Calculated properties

HfFe4Cu (F-43m) by optB88-vdW (remark: doubtful: it includes the strain energy of another functional's geometry) → formation energy -0.10 eV per atom